Si-O bond hydrolysis of Si(OH)3-OGe(OH)3 (model of SiGe oxide) in water, aided by NH3, plus 3 explicit H2O, etchant conc. 1 M, proceeding associatively by PBE0-D3(BJ)/SMD//B3LYP-D4 (remark: this method missed its lab check) => Gibbs energy barrier at 25 °C (largest rise from the reactants or any minimum reached first) 62.9 kJ/mol, log10 of the Eyring rate per bond in s⁻¹ (25 °C, 1 mol/L of etchant) 1.8
aqueous-phase scission of the silicon–tin bond in SiH2(OH)-SnH3 (a molecular model for SiGeSn) by the F⁻ ion, plus 3 explicit H2O, etchant conc. 1 M, proceeding associatively by ωB97M-V/SMD//B3LYP-D4 (remark: this method missed its lab check; rough, as its top isn't a saddle) => Gibbs energy barrier at 25 °C (largest rise from the reactants or any minimum reached first) 35.0 kJ/mol, log10 of the Eyring rate per bond in s⁻¹ (25 °C, 1 mol/L of etchant) 6.7, log10 of the second-order Eyring rate constant per bond in L mol⁻¹ s⁻¹ (25 °C, dilute limit) 6.7
Si-H oxidation at an edge Si(OH)-H site of an H-terminated Si₁₀ cluster model of Si(100), by aqueous H2O2/HCl, 3 extra explicit H2O, preassociated etchant at 1 mol/L, multistep oxidation by ωB97M-V/C-PCM//B3LYP-D4 (remark: this method missed its lab check) => Gibbs energy barrier at 25 °C (largest rise from the reactants or any minimum reached first) 109.4 kJ/mol, log10 of the Eyring rate per bond in s⁻¹ (25 °C, 1 mol/L of preassociated etchant) -6.4
splitting of the Si–Si bond of the Si model cluster SiH3-SiH3 on reaction with the OH⁻ anion under aqueous conditions, 1 extra explicit H2O, 1 M etchant, associative mechanism by LC-ωPBE-D3(BJ)/SMD//B3LYP-D4 (remark: this method missed its lab check; with so few waters the barrier may be far off) => Gibbs energy barrier at 25 °C (largest rise from the reactants or any minimum reached first) 40.0 kJ/mol, log10 of the Eyring rate per bond in s⁻¹ (25 °C, 1 mol/L of etchant) 5.8
the aqueous cleavage of the Si-C bond of Si(OSiH3)(OH)2-CH3 (a cluster model of a low-k organosilicate) by two HF, 3 further explicit waters, etchant at 1 mol/L, its parts already together, a second alternative to the lowest path found, dissociative path by ωB97M-V/SMD//B3LYP-D4 (remark: this method missed its lab check; rough, as a constrained structure stands in for a saddle) => Gibbs energy barrier at 25 °C (largest rise from the reactants or any minimum reached first) 175.1 kJ/mol
aqueous-phase scission of the silicon–germanium bond in SiF3-Ge(GeH3)3 (a molecular model for SiGe) by HF, plus 3 explicit H2O, etchant conc. 1 M, proceeding associatively by PBE0-D3(BJ)/SMD//B3LYP-D4 (remark: this method missed its lab check; B3LYP-D4 and ωB97M-V disagree, so the saddle may be misplaced; a lower path may exist; ωB97M-V's barriers for Ge and SiGe are far above those from measured etch rates) => Gibbs energy barrier at 25 °C (largest rise from the reactants or any minimum reached first) 75.8 kJ/mol, log10 of the Eyring rate per bond in s⁻¹ (25 °C, 1 mol/L of etchant) -0.5
germanium–germanium bond cleavage of Ge(OH)3–GeH3 by acid hydrolysis with H3O⁺ in water, modelling germanium, plus 3 explicit H2O, etchant conc. 1 M, proceeding directly with no adduct on a path other than the lowest found by ωB97M-V/C-PCM//B3LYP-D4 (remark: this method missed its lab check; probably too high, as the hydronium must stay beside the bond; ωB97M-V's barriers for Ge and SiGe are far above those from measured etch rates) => Gibbs energy barrier at 25 °C (largest rise from the reactants or any minimum reached first) 223.4 kJ/mol
Y-O bond scission of Y(OH)2(H2O)-OSi(OH)3 by water in aqueous solution, as a cluster model of Y silicate, microsolvated by 3 additional waters, hydrolysis in pure water by ωB97M-V/SMD//B3LYP-D4 (remark: this method missed its lab check; the metal has fewer neighbors than in many solids, so may react far more easily than its film; the metal may hold too few waters; ωB97M-V's barriers on metals are below measured ones; forms with a further bridge, which can be much lower, were left out) => Gibbs energy barrier at 25 °C (largest rise from the reactants or any minimum reached first) 30.7 kJ/mol, log10 of the Eyring rate per bond in s⁻¹ (25 °C, in pure water) 7.4
breaking of the Si-O bond in a cluster model of SiO2, Si(OH)2F-OSiH3, on reaction with HF2⁻ in the aqueous phase, 6 additional explicit waters, etchant concentration 1 mol/L, associative mechanism, alternative to the lowest-energy path located by ωB97M-V/C-PCM//B3LYP-D4 (remark: this method missed its lab check) => Gibbs energy barrier at 25 °C (largest rise from the reactants or any minimum reached first) 42.9 kJ/mol
attack of OH⁻ on SiF3-OTi(OH)3 (a cluster representing titanium silicate) that breaks the Si–O bond in water, 3 additional explicit waters, etchant concentration 1 mol/L, associative mechanism, alternative to the lowest-energy path located by ωB97M-V/C-PCM//B3LYP-D4 (remark: this method missed its lab check; the metal has fewer neighbors than in many solids, so may react far more easily than its film; the metal may hold too few waters; forms with a further bridge, which can be much lower, were left out) => Gibbs energy barrier at 25 °C (largest rise from the reactants or any minimum reached first) 59.7 kJ/mol
Ge–Si bond oxidation by peracetic acid (PAA) in water for the Ge(OSiH3)3-SiH3 cluster model of SiGe beneath its native oxide, 3 extra explicit H2O, [etchant] = 1 M, multistep oxidation, not the lowest path found by LC-ωPBE-D3(BJ)/SMD//B3LYP-D4 (remark: this method missed its lab check; ωB97M-V's barriers for Ge and SiGe are far above those from measured etch rates) => Gibbs energy barrier at 25 °C (largest rise from the reactants or any minimum reached first) 74.8 kJ/mol
aqueous-phase scission of the tungsten–oxygen bond in WO2(OH)-OWO2OH (a molecular model for WO3) by H3PO4, 6 additional explicit water molecules, 1 M etchant, pathway in which the metal first binds the incoming group by LC-ωPBE-D3(BJ)/SMD//B3LYP-D4 (remark: this method missed its lab check; the vibrations don't confirm a saddle; the metal has fewer neighbors than in many solids, so may react far more easily than its film; the metal may hold too few waters; ωB97M-V's barriers on metals are below measured ones; forms with a further bridge, which can be much lower, were left out) => Gibbs energy barrier at 25 °C (largest rise from the reactants or any minimum reached first) 38.7 kJ/mol, log10 of the Eyring rate per bond in s⁻¹ (25 °C, 1 mol/L of etchant) 6.0
aqueous-phase reaction of H2O with Si(SiH3)(OH)2-SiH3 (Si cluster model) that breaks the Si-Si bond, alt. to lowest path found, direct mechanism with no adduct intermediate, pure H₂O, 2 additional explicit H₂O by ωB97M-V/C-PCM//B3LYP-D4 (remark: this method missed its lab check) => Gibbs energy barrier at 25 °C (largest rise from the reactants or any minimum reached first) 108.2 kJ/mol
HF(aq) cleavage of Si-O in Si(CF3)(OH)2-OSiH3, a model cluster for a low-k film or a monolayer of silane, 3 additional explicit waters, etchant concentration 1 mol/L, associative mechanism, alternative to the lowest-energy path located by ωB97M-V/C-PCM//B3LYP-D4 (remark: this method missed its lab check) => Gibbs energy barrier at 25 °C (largest rise from the reactants or any minimum reached first) 38.5 kJ/mol
aqueous-phase scission of the cadmium–selenium bond in Cd(OH)(H2O)2-SeH (a molecular model for CdSe) by H3PO4, 1 M etchant, 3 extra explicit solvent waters, competing path to the lowest found, bond from metal to incoming group forms first by PBE0-D3(BJ)/SMD//B3LYP-D4 (remark: this method missed its lab check; the metal has fewer neighbors than in many solids, so may react far more easily than its film; the metal may hold too few waters; ωB97M-V's barriers on metals are below measured ones) => Gibbs energy barrier at 25 °C (largest rise from the reactants or any minimum reached first) 59.8 kJ/mol
F⁻-induced Ge-Si bond rupture with NH4⁺ present in the Ge(SiH3)3-SiH3 cluster model of SiGe in aqueous media, 1 M pre-complexed etchant, +3 explicit H2O, direct reaction, no adduct formed by PBE0-D3(BJ)/SMD//B3LYP-D4 (remark: this method missed its lab check; a lower path may exist; ωB97M-V's barriers for Ge and SiGe are far above those from measured etch rates) => Gibbs energy barrier at 25 °C (largest rise from the reactants or any minimum reached first) 199.0 kJ/mol, log10 of the Eyring rate per bond in s⁻¹ (25 °C, 1 mol/L of preassociated etchant) -22.1